Computed values

bare (0001) β-Si3N4, surface Si atom (bonded to 3 N, and to O of the adsorbate; 0.3 Å below the adsorbate-free surface's top heavy atom) beside the adsorbed product of the step AlMe2(OiPr) → AlMe(OiPr)* + Me*, surface coverage 0.67 nm⁻² by r2SCAN+rVV10 (remark: the surface is metastable, as it has a lower form; the product may have lower forms) → length of the shortest silicon–nitrogen bond 1.62 Å, length of the longest silicon–nitrogen bond 1.82 Å, bond length between surface Si and adsorbate O 1.70 Å